DFT results

- AlGaTe2 [I4/mcm, tetragonal]: MN12-SX calculated VBM–CBM gap 1.38 eV
- C5H12O4 [I-4, tetragonal], at 8 GPa: HSE06+D3 calculated VBM–CBM gap 7.11 eV